Computed values

When In substituting for Mo in WMoN2 in P3m1 (1 in 9) is calculated with DFT (PBEsol), the density of states within about 0.4 eV of the Fermi energy is 0.572 states/eV per atom.
We ran r2SCAN meta-GGA on Al substituting for Cu in Ni2Cu2N in P4/mmm (8.33% Al) (remark: doubtful) and found that its density of states within about 0.4 eV of the Fermi energy is 0.515 states/eV per atom.
We ran r2SCAN meta-GGA on tetragonal NiPt7 in P4/mmm (far pair) and found that its density of states within about 0.4 eV of the Fermi energy is 1.290 states/eV per atom, its spin polarization ratio near the Fermi energy is -25.56 %, its cell spin magnetic moment is 5.992 μ_B and its largest single-site spin moment (m_max) is 1.067 μ_B.
When the point defect P_C (next to 3 Si) in monoclinic Sn4Si4C5Ge3 in Pm (10% P) is calculated with r2SCAN meta-GGA (remark: doubtful: the cells may differ in a second way, such as a distortion that only some of them made, so their differences needn't come from the stated change), the density of states within about 0.4 eV of the Fermi energy is 0.132 states/eV per atom.
When the point defect V_Ti (q = 0) (site 2 of 2) in tetragonal ordered Hf0.25Zr0.25Ti0.5N in I-4m2 (32-atom cell) is calculated with DFT (PBE), the density of states within about 0.4 eV of the Fermi energy is 0.365 states/eV per atom.
We ran DFT (PBE) on the point defect V_Pd (q = 0) (next to 3 Au, 2 In, 3 Pd and 3 Sn) in trigonal Pd3AuInSn in P3m1 (36-atom cell) and found that its density of states within about 0.4 eV of the Fermi energy is 0.398 states/eV per atom.
We ran DFT-LDA on the point defect Bi_Sn in a sheet of TiSnS2Se2 (16.7% Bi) and found that its density of states within about 0.4 eV of the Fermi energy is 0.256 states/eV per atom.
We ran WC on NbMoCo4 in F-43m and found that its density of states within about 0.4 eV of the Fermi energy is 1.651 states/eV per atom.
We ran DFT (PBEsol) on the point defect V_Fe (q = 0) in cubic LaFe4Sb12 in Im-3 (34-atom cell) and found that its density of states within about 0.4 eV of the Fermi energy is 0.421 states/eV per atom.
When stage-2 LiC12 is calculated with DFT-LDA, the density of states within about 0.4 eV of the Fermi energy is 0.123 states/eV per atom.
We ran DFT (PBE) on the point defect Bi_Mn in rhombohedral CdMnO2 in R-3m (1 in 7) (remark: not the ground state) and found that its density of states within about 0.4 eV of the Fermi energy is 0.102 states/eV per atom, its spin polarization ratio near the Fermi energy is -20.15 %, its cell spin magnetic moment is 29.71 μ_B and its largest single-site spin moment (m_max) is 4.416 μ_B.
We ran rev-vdW-DF2 on the point defect Al_Ir (q = 0) in B2 IrAl (32-atom cell) (remark: doubtful) and found that its density of states within about 0.4 eV of the Fermi energy is 0.251 states/eV per atom.